First-principles data

Mn substituting for Sc at the Σ5 (310)[001] symmetric tilt grain boundary in L12 Al3Sc (0.95 solute atoms per nm²) was studied in LDA + Landauer transport (remark: the same calculation in r2SCAN missed its lab check on pure metals' clean boundaries; what a magnetic solute adds depends strongly on the functional; may not be converged), where its solute contribution to the specific grain boundary resistance equals 0.23 fΩ m², its area-specific resistance equals 1.99 fΩ m², its mean electron reflection probability equals 53.6 % and its Landauer conductance per unit area equals 0.2691 ×10¹⁵ S/m².
Within LDA on r2SCAN+rVV10 geometries, a free-standing (101) slab of tetragonal (P42/nmc) Hf0.5Zr0.5O2 with 3 cation layers (indexed on a 3.6 × 3.6 × 5.2 Å cell, Hf and Zr in alternate planes, in-plane lattice relaxed, with areas as cut, bare) (remark: not checked against measurements) is found to have a ΔE_bulk of the parent phase relative to the m-phase (P21/c) of 84.7 meV per cation.
orthorhombic Pd2B (Pnnm, #58) ((110) top surface, current along [001], single crystal with fully diffuse surfaces) was studied in r2SCAN + a Boltzmann size-effect model (remark: not checked against measurements; its bulk resistivity comes from a calculation that missed its lab check), where its line resistivity at 295 K (5 nm CD, aspect ratio 1) equals 85.7 μΩ·cm, its line resistivity at 295 K (10 nm CD, aspect ratio 1) equals 53.5 μΩ·cm and its line resistivity at 295 K (20 nm CD, aspect ratio 1) equals 37.4 μΩ·cm.
the 180° domain wall on (110) in polar orthorhombic (Pca21) Hf0.5Zr0.5O2 (with the tetragonal pattern kept and the polar layers shifted by half a cell, cations ordered in planes that alternate along a) was studied in r2SCAN+rVV10, where its mean Zr bond length inside a domain equals 2.159 Å, its mean Hf bond length inside a domain equals 2.144 Å, its average bond length of Hf at the domain wall equals 2.173 Å, its average bond length of Zr at the domain wall equals 2.186 Å, its avg. Zr bond length, DW migration TS equals 2.178 Å and its avg. Hf bond length, DW migration TS equals 2.163 Å.
rock salt Al0.75Sc0.25N with B on 4.17% of the cation sites (stress-free, one quasi-random Al34Sc12B2N48 cell) was studied in HSE06 on r2SCAN+rVV10 geometries (remark: this method missed its lab check), where its calculated electronic band gap (counting any defect levels) equals 3.08 eV.
Within r2SCAN-D4//ωB97X-D3(BJ), the reaction BeH2(g) → BeH(g) + H(g) (remark: not checked against measurements) is found to have a BDE at 0 K of 3.77 eV.
Within scalar-relativistic r2SCAN, an isolated pair of neutral Sc and Se atoms (lowest electronic state found) is found to have an energy of the highest occupied orbital at an internuclear distance of 0.6 Å of -4.19 eV, an energy of the highest occupied orbital at an internuclear distance of 0.7 Å of -4.72 eV, an energy of the highest occupied orbital at an internuclear distance of 0.8 Å of -3.50 eV, an energy of the highest occupied orbital at an internuclear distance of 0.9 Å of -2.33 eV, an energy of the highest occupied orbital at an internuclear distance of 1 Å of -3.30 eV and an energy of the highest occupied orbital at an internuclear distance of 1.1 Å of -3.16 eV.
The etch step (*O)2SiF(OH) + HF(g) → (*O)2SiF2 + H2O(g) (HF replacing OH) on (0001)-oriented α-quartz (SiO2) with 9.7 × 10¹⁴ geminal surface hydroxyls per cm² (1.44 nm² cell) was studied in r2SCAN+rVV10 (remark: this method missed its lab check on barriers), where its reaction barrier measured from the adsorbed initial state equals 1.02 eV, its E_TS (relative to separated reactants) equals 0.46 eV and its energy barrier for the back reaction from the adsorbed product complex equals 0.68 eV.
Within RPBE-D3//r2SCAN+rVV10, PCl3 at the mono-H-terminated Si(111) surface, one H per topmost Si (coverage 0.87 per nm², intact) (remark: not checked against measurements) is found to have an adsorbate binding energy E_b (more negative = stronger binding) of -0.29 eV.
Within r2SCAN-D4//ωB97X-D3(BJ), the gas-phase dissociation SeMe(NCO) → SeMe + NCO (remark: not checked against measurements) is found to have a BDE at 0 K of 2.52 eV.
Within r2SCAN-D4//PBE0-D3(BJ), the gas-phase reaction SiMe2(NMe2)2 → SiHMe2(NMe2) + MeN=CH2 (remark: not checked against measurements) is found to have an enthalpy change of the reaction at 298 K of 162.9 kJ/mol.
An In atom (neighbours O at 2.08, 2.13 and 2.26 Å; H at 1.69 Å; nearest metal Ga at 3.37 Å; 1.69 Å from the defect) at an O vacancy holding one H (charge -1; as H on metal; the missing O was bonded to 2 In and 1 Zn; nearest metals Zn at 1.7 Å, In at 1.7 Å, In at 2.3 Å, Zn at 3.2 Å and In at 3.3 Å) in low-density non-crystalline InGaZnO4 (mass density 5.53 g/cm³) was studied in r²SCAN (remark: such values missed their lab check, which had only other elements; a learned potential made the glass; metals trap two of the electrons, and in HSE06 such forms are almost never as stable as charge +1), where its ¹¹⁵In NMR quadrupolar coupling parameter C_Q equals -594 MHz and its EFG asymmetry parameter η equals 0.55.
A free-standing (110) slab, 0.68 nm thick, of tetragonal MoSi2 (I4/mmm, #139) (3 atomic layers, with 5.6 F atoms/nm² adsorbed in an ordered layer on the top face) was studied in RPBE on rescaled r2SCAN geometries, where its electronic density of states D(E_F) per atom of the conducting material equals 0.614 states/(eV atom).
Within PBEsol, B diffusion in fcc Rh (bulk) (remark: the same calculation in r2SCAN missed its lab check) is found to have a ΔE_sub of B relative to the most stable B state there of 1.35 eV and an excess energy of B on an interstitial site over the most favorable B configuration there of 0.00 eV.
the elementary step *EtCp → *cyclo[C(CHCH3)CHCHCHCH] + *H over Ir(111) was studied in optB88-vdW//rev-vdW-DF2 (remark: the same calculation in rev-vdW-DF2 missed its lab check), where its reaction barrier measured from the adsorbed reactant equals 0.51 eV.
Within PBE0-D3(BJ) on a saddle from the learned potential OrbMol-v2, the insertion ZrF4(g) + SiCl2(g) → Zr(SiCl2F)F3(g) (remark: not checked against measurements; DFT didn't confirm this saddle) is found to have a ΔE_el(separated reactants → TS) for step 2 of 2 on the singlet potential energy surface of -53.3 kJ/mol.
Within rev-vdW-DF2, cyclo[CH(O)CHCHCHCHCH]* decomposition to C6H6* and adsorbed atomic oxygen on the (110) surface of molybdenum is found to have a d_TS(O-C), breaking bond of 1.70 Å, a TS imaginary mode frequency with a frozen slab (absolute value) of 385 cm-1, a Bader charge on the adsorbate in the transition state (net) of -1.82 e and a ZPE difference between transition state and initial state of -0.05 eV.
Within r²SCAN, bismuth incorporated on the zirconium sublattice in monoclinic ZrO2 (charge +1, atom: Bi with 7 O at 2.08 to 2.33 Å, part of the defect) is found to have a ground-state partial charge on bismuth from Bader analysis of 2.60 e.
The reaction C2H3O2* + NH3 → AcOH + NH2* at a full inhibitor layer of acetic acid (bound by AcOH → C2H3O2* + ½ H2; 7.6 per nm²) on clean ruthenium (0001) surface (1.57 nm² cell) was studied in RPBE//r2SCAN+rVV10 (remark: r2SCAN+rVV10 missed its lab check on layers' densities and losses; includes a rearrangement of the surface), where its energy barrier with respect to the adsorbed state equals 1.14 eV.
An O atom (bonded to 3 Ga; 3.46 Å from the defect) at an O vacancy holding one H (charge +1; as H on metal; the missing O was bonded to 3 Ga; nearest metals Ga at 1.8 Å, Ga at 2.2 Å, Ga at 2.4 Å, Ga at 3.3 Å and Ga at 3.5 Å) in amorphous Ga-Zn-O with Ga:Zn = 5:1 was studied in LAK on r2SCAN geometries (remark: such values missed their lab check; a learned potential made the glass), where its C_Q(¹⁷O) equals 4.94 MHz.
MoO2Cl2 adsorbed on a full inhibitor layer of CF3C2H4SH (bound by CF3C2H4SH + NH2* → C3H4SF3* + NH3; 3.4 per nm²) on amorphous Si3N4 with surface densities of 4.3 NH2 and 4.3 NH per nm² (1.16 nm² cell, gas at 10 Pa) was studied in transition-state theory on optB88-vdW//r2SCAN+rVV10 (remark: not checked against measurements; one patch of a glass that a learned potential made; the slab has a lower form; with estimated vibrations), where its log₁₀ of the equilibrium fractional surface coverage of the undissociated molecule at 400 °C, reactions excluded equals -8.5.
the tetragonal (P42/nmc) phase of Hf0.5Zr0.5O2 doped with Y on 12.5% of cation sites, with 3.12% of the O sites vacant for charge compensation (clamped to the polar phase's (001) plane at -2% biaxial strain, in its own lowest orientation, one quasi-random Hf14Zr14Y4O62 cell) was studied in r2SCAN+rVV10 (remark: this method missed its lab check), where its ε_r^S (static, mean) equals 30.1, its out-of-plane static dielectric constant at fixed strain, with the fourfold axis along the film normal equals 23.2, its smallest principal static relative permittivity, strain-clamped equals 23.1, its intermediate principal value of the clamped static dielectric tensor equals 32.0 and its largest principal static dielectric constant at fixed strain equals 35.1.
Within RPBE, diffusion of F along the fcc Al Σ5 (210)[001] symmetric tilt GB (remark: the same calculation in r2SCAN missed its lab check) is found to have an E_segr vs the solute in its ground-state site in bulk Al (<0 = bound) of -0.63 eV.
Within RPBE on rescaled rev-vdW-DF2 geometries, interstitial B in the subsurface of Si-terminated C54-TiSi2(111) (axes a < b < c, 1.5 B atoms/nm², most stable site 2.15 to 4.3 Å deep) (remark: the same calculation in rev-vdW-DF2 missed its lab check on pure metals; the clean surface is partly reconstructed) is found to have an energy of absorption per B atom from BH3 gas with release of 3/2 H2 gas (negative if exothermic) of 0.04 eV and an energy relative to adsorbed B of 0.54 eV.